Calculated properties

When the 121Sb Mössbauer spectrum of monoclinic HgBiSb [P2_1/m, #11] is calculated with r2SCAN+rVV10, the antimony isomer shift referenced to InSb is -2.69 mm/s, the Sb quadrupole interaction eQV_zz is 2.35 mm/s, the V_zz at the Sb nucleus is -5.37 ×10²¹ V/m² and the Sb-site field-gradient asymmetry parameter is 0.77.